[HSE06-D3(BJ)//r²SCAN+rVV10 with a CCSD(T) cluster correction] β-Si3N4(0001) functionalized with 6.0 NH2 and 6.0 NH per square nanometer, reaction N-H* + ZnMe2 → N-ZnMe* + CH4 (first ligand exchange), 1.50 nm² surface cell (remark: not checked against measurements): pre-reaction adsorption energy (negative = energetically favorable) = -0.69 eV, ΔE from infinitely separated reactants to infinitely separated products = -0.93 eV, E(adsorbed products before desorption) − E(separated reactants) = -1.10 eV, energy of desorption of the volatile reaction product = 0.17 eV
[HSE06-D3(BJ)//r²SCAN+rVV10] hydroxylated α-cristobalite SiO2(101) (4.9 OH/nm², single silanols), etch step (*NH)SiF3 + H2O(g) → *NH2 + SiF3(OH)(g) (H2O breaking the last Si-N back bond), 1.63 nm² supercell (remark: not checked against measurements; the reference surface relaxed to a lower form): energy of adsorption before reaction (negative = favourable) = -0.67 eV, relative energy of the separated products (separated reactants = 0) = 0.05 eV, overall reaction energy at the best site identified (reactants and products both separated) = -0.12 eV, ΔE_rxn from isolated reactants to adsorbed products (before desorption) = -0.97 eV
[HSE06-D3(BJ)//r²SCAN+rVV10] clean Ge(001)-(2×1) surface, reaction GeH3C4H9(g) → GeH2C4H9* + H* (dissociative adsorption) at the two atoms of one dimer (bare Ge and bare Ge), surface cell area 2.56 nm² (remark: not checked against measurements): ΔE_ads before reaction (negative if bound) = -0.89 eV, E(product) − E(separated reactants) = -2.11 eV
[HSE06-D3(BJ)//r²SCAN+rVV10 with a CCSD(T) cluster correction] Si(110), with one F on each top Si atom, etch step (*Si)SiF3 + Cl(g) → *Si• + SiClF3(g) (Cl• breaking the last Si-Si back bond; once the site has reacted with 2 F2), 1.25 nm² cell (remark: not checked against measurements; without the halogen atom's spin-orbit coupling): adsorption energy of the reactant in the initial state, negative when bound = -0.10 eV
[HSE06-D3(BJ)//r²SCAN+rVV10] clean m-ZrO2 (001) surface, etch step *ZrF + HF(g) → *ZrF-F + H (on 1 O), where F is shared with Zr (HF splitting its H-F bond; once the site has reacted with 1 HF), 1.07 nm² supercell (remark: not checked against measurements; the surface is metastable, as it has a lower form): energy of adsorption before reaction (negative = favourable) = -0.70 eV, energy change on forming the product from the separated reactants = -2.46 eV
[r²SCAN+rVV10] bare InP(110), reaction AsH2C(CH3)3(g) → AsHC(CH3)3* + H* (dissociative adsorption; AsHC(CH3)3 goes to the In atom and H to the P atom) at two top atoms that face each other across a trough (bare In and bare P), 1.47 nm² surface cell (remark: not checked against measurements): pre-reaction adsorption energy (negative = energetically favorable) = -1.01 eV, E(product) − E(separated reactants) = -0.84 eV
[rev-vdW-DF2//r²SCAN+rVV10] bare (001) surface of monoclinic WO3, etch step SOCl2(g) → 2 Cl (each on 1 W) + SO (on 1 O) (SOCl2 breaking its S-Cl bond), surface unit cell of 1.08 nm² (remark: not checked against measurements): adsorption energy of the reactant in the initial state, negative when bound = -0.51 eV, energy of the product relative to the separated reactants = -0.43 eV